Within r2SCAN+rVV10, the reaction Ta(NMe2)5 → C10H29N5Ta* + H* (by C-H scission; Ta(NMe2)5 = pentakis(dimethylamido)tantalum) at a full inhibitor layer of acetylacetone (enol) (bound by Hacac → C5H7O2* + ½ H2; 2.5 per nm²) on Ru (0001), bare (1.57 nm² supercell) is found to have a reacting C-H distance at the transition state of 1.74 Å, a reacting H-Ru distance at the transition state of 1.79 Å and a reacting C-Ru distance at the transition state of 3.45 Å.